{"compound": "rutile polymorph of TiO2", "system": "(110) film at +3% biaxial strain, space group Ima2, the ideal rutile cell's axes a ≤ b", "method": "DFT-LDA", "remark": "not checked against measurements", "cell length a [Å]": 4.587, "length of lattice vector b [Å]": 4.587, "lattice constant c [Å]": 3.007, "V/Z [Å³]": 31.59, "maximum deviation of the cell angles from 90° [deg]": 2.6}
{"compound": "bare Ru(0001) surface", "system": "band of the Ru-S stretch of S bonded to C and three Ru (the lower in wavenumber of 2 such; one mode per cell) at the reacting site after the step EtSH → SEt* + H* (EtSH dissociates at a bond to H), supercell cross-section 1.0 nm²", "method": "r²SCAN+rVV10", "remark": "the product may have lower forms", "avg. bond length (stretching bonds) [Å]": 2.285, "bond-parallel Cartesian force constant k∥ between the two bonded atoms [eV/Å²]": 8.2, "proportion of the band due to the named motion [%]": 73}
{"compound": "a-Ga-Zn-O (cation ratio Ga:Zn = 2:1)", "system": "Zn atom (bonded to 5 O at 2.00 to 2.15 Å), sample 1, generated by quenching, no defect introduced", "method": "r²SCAN with semicore states", "remark": "such values missed their lab check; a learned potential made the glass", "⁶⁷Zn quadrupolar coupling constant C_Q [MHz]": 16.7}
{"compound": "low quartz (SiO2)", "system": "interstitial vanadium, at the lowest point of the migration energy curve", "method": "DFT (PBEsol)", "remark": "not checked against measurements", "relaxation volume ΔV_rel of the +2 charge state, Fermi energy at the valence band edge [Å³]": 4.4, "defect relaxation volume in charge state +2 at EF = E_CBM [Å³]": 29.4}
{"compound": "a-Si3N4 with 4.3 NH2/nm² and 4.3 NH/nm²", "system": "reaction N-H* + HfCl4 → N-HfCl3* + HCl at a full inhibitor layer of dichlorodimethylsilane (bound by SiMe2Cl2 + H* → SiC2H6Cl* + HCl; 2.6 per nm²), surface cell area 1.16 nm², p = 10 Pa", "method": "transition-state theory on r²SCAN+rVV10", "remark": "not checked against measurements; its edge-sharing tetrahedra may be unusually reactive; one patch of a glass that a learned potential made; the slab has a lower form; with estimated vibrations", "log10 of the net turnover frequency in s⁻¹ at 150 °C, neglecting competing reactions": -10.2, "log10 of the net turnover frequency in s⁻¹ at 250 °C, neglecting competing reactions": -8.7, "log10 of the net turnover frequency in s⁻¹ at 350 °C, neglecting competing reactions": -7.7}
{"compound": "Cp adsorbed on Si-terminated ZrSi2(021) (axes c < a < b)", "method": "rev-vdW-DF2", "remark": "this method missed its lab check", "ΔE_form (ref. CH4(g) and H2(g)) [eV]": 5.03}
{"compound": "gas-phase reaction Mg(OSiMe3)2 → Mg(OSiMe3) + OSiMe3", "method": "a collision-limit estimate on ωB97M(2)//PBE0-D3(BJ)", "remark": "not checked against measurements", "log₁₀ of the upper-bound high-pressure-limit rate coefficient in s⁻¹ at 200 °C": -32.7, "log₁₀ of the upper-bound high-pressure-limit rate coefficient in s⁻¹ at 300 °C": -23.6, "log₁₀ of the upper-bound high-pressure-limit rate coefficient in s⁻¹ at 400 °C": -17.2}
{"compound": "cubic BN", "system": "Ti_{B} center, +1 charge state, excluding phonon scattering by free carriers", "method": "PBEsol (partly with r²SCAN force constants) + T-matrix and Boltzmann transport", "remark": "the same calculation in r2SCAN missed its lab check on dopants that give free carriers; the defect's scattering is probably a little low; from a small supercell, whose images affect the defect strongly", "lattice heat conductivity for 1 × 10¹⁷ defects per cubic centimetre at 300 K [W/(m·K)]": 864, "300 K lattice thermal conductivity at a defect density of 1E18 cm-3 [W/(m·K)]": 829, "phonon thermal conductivity at 300 K and a defect density of 1 × 10¹⁹ cm⁻³ [W/(m·K)]": 667, "lattice heat conductivity for 1 × 10²⁰ defects per cubic centimetre at 300 K [W/(m·K)]": 332, "lattice thermal conductivity κL (300 K, 1e21 defects/cm³) [W/(m·K)]": 99.4}
{"compound": "pseudomorphic Ti on Pd(111)", "method": "RPBE", "remark": "the same calculation in r2SCAN+rVV10 missed its lab check on wetting; the program warned about an electronic state; the slab's magnetism may be an artefact", "E_buried − E_overlayer per film atom, for the first monolayer under the top substrate layer [eV]": -1.21}
{"compound": "single adsorbed iridium atom on (111)-oriented rhodium strained 3% in biaxial tension", "method": "transition-state theory on PBEsol", "remark": "not checked against measurements; functionals disagree on its spin", "per-path rate constant for hopping in the lowest-barrier direction at 25 °C [s⁻¹]": 14000, "per-path rate constant for hopping in the lowest-barrier direction at 100 °C [s⁻¹]": 690000, "per-path rate constant for hopping in the lowest-barrier direction at 250 °C [s⁻¹]": 5.6e+07, "per-path rate constant for hopping in the lowest-barrier direction at 400 °C [s⁻¹]": 6.4e+08}
{"compound": "TS geometry for migration of atomic oxygen into Cu(110)", "system": "O areal density 1.8 × 10¹⁴ cm⁻², lowest-energy subsurface site no deeper than 2.15 Å ↔ lowest-energy site at 2.15–4.3 Å depth", "method": "rev-vdW-DF2", "Δz of O from the topmost clean-surface atoms (positive outward) [Å]": -3.44, "shortest O–Cu distance [Å]": 1.88, "Bader charge on O [e]": -1.02}
{"compound": "polar orthorhombic ZrO2 (space group 29) with cation-site Al at 6.25% and compensating O vacancies on 1.56% of the O sublattice", "system": "(001) film with εxx = εyy = 0% in the film plane, one Zr30Al2O63 SQS supercell, homogeneous reversal, former spacer layers carrying the polarization afterwards and former polar layers acting as spacers", "method": "r2SCAN meta-GGA", "remark": "not checked against measurements", "switching barrier Eb [meV per formula unit]": 21.3, "energy of the polarization-reversed state with respect to the starting state, for a fixed dopant arrangement [meV per formula unit]": 18.2, "switched charge density along c divided by two (Ps) [μC cm⁻²]": 37.1}